Computed values

- alpha-WB (#141), B 1s core level, reference: ZrB2, in space group 191: r²SCAN BE relative to EF 189.02 eV, core-level binding energy shift 1.12 eV, initial-state component of the XPS chemical shift 1.21 eV, relaxation contribution to the binding energy shift -0.08 eV
- Rh₂Al₅ (#194), Al 2p core level, reference: aluminium, in space group 225: r²SCAN BE relative to EF 72.86 eV, core-level binding energy shift 0.16 eV, initial-state component of the XPS chemical shift -0.18 eV, relaxation contribution to the binding energy shift 0.35 eV
- BaPtSi (#198), Si 2p core level, reference: silicon, in space group 227: r²SCAN BE relative to EF 98.52 eV, core-level binding energy shift -0.27 eV, initial-state component of the XPS chemical shift 0.15 eV, relaxation contribution to the binding energy shift -0.42 eV
- hexagonal Pd2Ge (P-62m), Ge 3d core level, reference: germanium, in space group 227: r²SCAN BE relative to EF 29.14 eV, core-level binding energy shift -0.22 eV, initial-state component of the XPS chemical shift 0.14 eV, relaxation contribution to the binding energy shift -0.35 eV
- TaAs (I41md), As 3d5/2 core level: HSE06 (remark: The crystal has few states at the Fermi level, so the lifted electron may raise that level in the supercell, and the energy with it. In r2SCAN such crystals' lines lay up to 0.8 eV above those with the electron taken out) BE relative to EF 40.88 eV
- Nb₃S₄ (#176), Nb 3d5/2 core level: HSE06 BE relative to EF 202.11 eV
- G-phase Ti₆Ni₇Al₁₆, Al 2p core level, reference: aluminium, in space group 225: r²SCAN BE relative to EF 72.10 eV, core-level binding energy shift -0.60 eV, initial-state component of the XPS chemical shift -0.92 eV, relaxation contribution to the binding energy shift 0.32 eV
- theta-CuAl₂ (#140), Al 2p core level, reference: aluminium, in space group 225: r²SCAN BE relative to EF 72.61 eV, core-level binding energy shift -0.09 eV, initial-state component of the XPS chemical shift -0.13 eV, relaxation contribution to the binding energy shift 0.04 eV
- cubic ZrC, Zr 3d core level, reference: zirconium, in space group 194: r²SCAN BE relative to EF 178.93 eV, core-level binding energy shift 0.13 eV, initial-state component of the XPS chemical shift -0.73 eV, relaxation contribution to the binding energy shift 0.86 eV
- AgMnIn₄S₈ (#160), S 2p core level, reference: 2H-TaS2, in space group 194: r²SCAN BE relative to EF 160.89 eV, core-level binding energy shift 0.08 eV, initial-state component of the XPS chemical shift 0.11 eV, relaxation contribution to the binding energy shift -0.04 eV
- η-carbide-type Ti₃Cu₃O, Cu 2p core level, reference: copper, in space group 225: r²SCAN BE relative to EF 932.93 eV, core-level binding energy shift 0.23 eV, initial-state component of the XPS chemical shift 0.57 eV, relaxation contribution to the binding energy shift -0.33 eV
- Y₃Pd₅ (#63), Pd 3d core level, reference: palladium, in space group 225: r²SCAN BE relative to EF 336.44 eV, core-level binding energy shift 1.36 eV, initial-state component of the XPS chemical shift 0.66 eV, relaxation contribution to the binding energy shift 0.70 eV
- Sc₂HfIr₃ (#123), Ir 4f core level, reference: iridium, in space group 225: r²SCAN BE relative to EF 60.31 eV, core-level binding energy shift -0.49 eV, initial-state component of the XPS chemical shift -0.61 eV, relaxation contribution to the binding energy shift 0.12 eV
- PdAl (#198), Al 2p core level, reference: aluminium, in space group 225: r²SCAN BE relative to EF 72.57 eV, core-level binding energy shift -0.13 eV, initial-state component of the XPS chemical shift -0.45 eV, relaxation contribution to the binding energy shift 0.31 eV
- L12 TaRh3 (Pm-3m), Ta 4f core level, reference: tantalum, in space group 229: r²SCAN BE relative to EF 23.34 eV, core-level binding energy shift 1.74 eV, initial-state component of the XPS chemical shift 1.56 eV, relaxation contribution to the binding energy shift 0.18 eV
- beta-Mn₃Al₉Si, Si 2p core level, reference: silicon, in space group 227: r²SCAN BE relative to EF 99.28 eV, core-level binding energy shift 0.49 eV, initial-state component of the XPS chemical shift 0.65 eV, relaxation contribution to the binding energy shift -0.17 eV
- WMo (#227), Mo 3d5/2 core level: HSE06 BE relative to EF 227.02 eV
- Co₂MnSn (#225), Sn 3d core level, reference: white tin, in space group 141: r²SCAN BE relative to EF 484.55 eV, core-level binding energy shift -0.35 eV, initial-state component of the XPS chemical shift -0.65 eV, relaxation contribution to the binding energy shift 0.29 eV
- NaCl-type ScSe, Se 3d5/2 core level: HSE06 BE relative to EF 55.11 eV
- BaPtZn₃ (#74), Pt 4f7/2 core level: HSE06 BE relative to EF 70.67 eV
- ε-Fe₅Al₈, Fe 2p core level, reference: LaFePO, in space group 129: r²SCAN BE relative to EF 707.20 eV, core-level binding energy shift 0.40 eV, initial-state component of the XPS chemical shift 0.49 eV, relaxation contribution to the binding energy shift -0.09 eV
- In5Ga3 (Cmmm), Ga 2p core level, reference: gallium, in space group 64: r²SCAN BE relative to EF 1116.41 eV, core-level binding energy shift 0.01 eV, initial-state component of the XPS chemical shift -0.01 eV, relaxation contribution to the binding energy shift 0.03 eV
- Si₃C (#115), C 1s core level, reference: graphite, in space group 194: r²SCAN BE relative to EF 283.59 eV, core-level binding energy shift -0.81 eV, initial-state component of the XPS chemical shift 0.21 eV, relaxation contribution to the binding energy shift -1.02 eV
- Hg₄TeSe₂S (#121), Se 3d core level, reference: 2H-NbSe2, in space group 194: r²SCAN BE relative to EF 53.37 eV, core-level binding energy shift 0.27 eV, initial-state component of the XPS chemical shift 0.31 eV, relaxation contribution to the binding energy shift -0.04 eV
- G-phase MnAl₁₂, Al 2p core level, reference: aluminium, in space group 225: r²SCAN BE relative to EF 72.38 eV, core-level binding energy shift -0.32 eV, initial-state component of the XPS chemical shift -0.34 eV, relaxation contribution to the binding energy shift 0.03 eV